ZrSSe, two-dimensional (2D) nanosheet, biaxial strain ε$_{∥}$ = +2% by optB88-vdW (remark: doubtful) → EA 5.24 eV
Ta$_{5}$Nb (P2/m), uniaxial strain ε = +2.4% along [001] by DFT (PBEsol) → unit cell dimension a 2.820 angstrom, lattice parameter b 4.592 angstrom, cell parameter along the c axis 8.240 angstrom, D$_{calc}$ 15.53 g/cm³, mean nearest-neighbour (NN) spacing 2.820 angstrom, shortest Ta–X distance (X in the first shell) 2.820 angstrom
T-phase bismuth ferrite by rev-vdW-DF2 → unit cell dimension a 3.715 angstrom, cell parameter along the c axis 4.749 angstrom, D$_{calc}$ 7.927 g/cm³, mean nearest-neighbour (NN) spacing 1.995 angstrom [measured: BiFeO3 (perovskite, R3c): density 8.331 g/cm³ (from unit-cell volume)]
KScZr$_{2}$O$_{6}$ (I-42m) by SevenNet-0 (machine-learned potential) (remark: without LO-TO splitting) → highest phonon wavenumber at q = 0 (without LO–TO splitting) 780 1/cm
hexagonal lanthanum oxide, under biaxial strain of +1.6% in the (0001) plane by TPSS → conduction-band effective mass 1.29 m_e
Ag$_{2}$ZnSnTe$_{4}$ (I-42m) by MACE-MPA-0 (machine-learned potential) → elastic stiffness constant C$_{44}$ 15.00 GPa, ν$_{H}$ 0.365, isotropic aggregate V$_{P}$ 2.951 km/s, speed of sound (shear waves, polycrystal) 1.361 km/s, Debye temperature (elastic) 142.0 K
CsGeI2Br (Pmmm), +1% biaxial strain in the (001) plane by DFT (PBEsol) → computed smallest direct gap 1.715 eV
Ga$_{3}$AlAs$_{4}$ (Amm2), pressurized to 6 GPa by PET-OMat-S (machine-learned potential) (remark: without LO-TO splitting) → highest phonon wavenumber at q = 0 (without LO–TO splitting) 384 1/cm
Fe$_{6}$PtPd (P4/mmm), sheared by +1.2% between the [100] and [001] axes by DFT (PBEsol) → magnetic moment 2.07 μB per atom
Cs$_{2}$PNO$_{6}$ (Pm) by SevenNet-0 (machine-learned potential) → bulk elastic modulus 14 GPa
γ-Zn$_{3}$P$_{2}$O$_{8}$ by GLLB-SC → hole effective mass m$_{h}$* harmonically averaged over directions 2.426 m_e
K$_{4}$NaCl$_{5}$ (C2/m) by DFT (PBE) → hole effective mass m$_{h}$* harmonically averaged over directions 1.759 m_e
Mg$_{2}$SSe (P-4m2) by DFT-LDA → conduction-band effective mass 0.22 m_e
ScIn2GaN4 (P3m1) by DFT (PBEsol) → computed electronic band gap 0.63 eV
In$_{3}$Al$_{3}$PAs$_{5}$ (Cm) by PET-MAD-S 1.6 (machine-learned potential) → bulk elastic modulus 63 GPa
AuGaS$_{2}$ (C2/m) by r2SCAN meta-GGA → DOS within ~0.2 eV of E$_{F}$ 0.251 states/eV per atom, avg. Fermi velocity v$_{F}$ 5.444 10⁵ m/s